Calculations on Os on Ga's site in beta-Ga2O3 (C2/m) (charge +1, spin 1, on the Ga site with 6 O at a mean 2.00 Å, about Cs symmetry, nucleus: Os with 6 O at 1.96 to 2.06 Å, part of the defect and with the most spin) with HSE06 (remark: transition-metal guests' couplings missed their lab check; much of the isotropic part may be the PAW potential's error; the PAW potential made test molecules' isotropic parts too large; the orbital term is left out, and may be large; the isotropic part lacks core polarization; in a test radical the isotropic part was over 25% off the all-electron value) yield a principal value of A(¹⁸⁹Os) with the smallest absolute value of -253 MHz, a principal value of A(¹⁸⁹Os) of intermediate magnitude of -385 MHz and a largest-magnitude principal value of the ¹⁸⁹Os hyperfine tensor of -390 MHz.